RPBE//r²SCAN+rVV10 gives the etch step (*O)SiF2(CH3) + HF(g) → *OH + SiF3(CH3)(g) (HF breaking the last Si-O back bond) on SiO₂(101) surface in the α-cristobalite phase with a silanol number of 4.9 OH/nm² (single silanols) (lateral cell size: 1.63 nm²) (remark: r2SCAN+rVV10 missed its lab check on barriers) an activation barrier relative to the adsorbed reactants of 1.30 eV, an E_TS (relative to separated reactants) of 1.02 eV and an energy barrier for the back reaction from the adsorbed product complex of 1.30 eV.